## orthorhombic KLaTi2O6 (Amm2), ε_[001] = +2%, uniaxial
DFT-PBE results
lowest zone-centre optic mode frequency (negative when imaginary): 68.26 1/cm
average electronic part of the relative permittivity: 5.877
directionally averaged long-wavelength refractive index: 2.424